DFT results

Calculations on N substituting for S in plutonium(III) oxysulfide (Pu₂O₂S) (No. 164) (on 1 of 6 sublattice sites) with BEEF-vdW yield a net spin magnetization integrated over the cell of 59 μB and a maximum spin magnetic moment on a single atom of 4.960 μB.